Computed values

PBEsol+D3(BJ) run on MgZn3Cd2O6 (space group Cm), +2% biaxial strain in the (100) plane finished: computed lowest direct bandgap = 0.463 eV
DFT-HSE06 run on chalcopyrite CdGeAs2 (space group I-42d), -0.75% biaxial strain in the (001) plane finished: computed lowest direct bandgap = 0.329 eV; vs measured: unstrained CdGeAs2 (chalcopyrite, I-42d): band gap 0.53 eV (298 K)
HSE06@PBE run on SnCdO₂ (space group P4mm, #99) finished: computed lowest direct bandgap = 1.468 eV
HSE06@PBE run on ordered Hg₀.₂Zn₀.₈S₀.₆Se₀.₄ (space group Cm, #8), +1% (0001) biaxial strain finished: computed lowest direct bandgap = 1.151 eV
DFT-r2SCAN run on Mg4SnGeSi2N8 (space group P1) finished: computed lowest direct bandgap = 3.408 eV
DFT-PBE run on PbSc2B2O7 (space group R32) finished: computed lowest direct bandgap = 4.271 eV
DFT-HSE06 run on ordered Cd₀.₅Hg₀.₅Se (space group P4̄m2, #115) finished: computed lowest direct bandgap = 0.565 eV
HSE06@PBE run on WMoS3Te (space group P3m1) finished: computed lowest direct bandgap = 1.867 eV
DFT-PBEsol run on Sn₂ZrPb₃O₉ (space group P4/mmm, #123), same cell size and shape as Pb₃ZrTi₂O₉ finished: computed lowest direct bandgap = 2.592 eV
DFT-r2SCAN run on chalcopyrite CGSe (space group I4̄2d, #122) finished: computed lowest direct bandgap = 0.518 eV; vs measured: band gap 1.73 eV (chalcopyrite, low temperature)
DFT-PBE run on CuPt-ordered Ga₀.₅Al₀.₅As, [0001] axis strained uniaxially by -1.5% finished: computed lowest direct bandgap = 0.600 eV
rev-vdW-DF2 run on MgPbO2 (space group P4mm) finished: computed lowest direct bandgap = 2.431 eV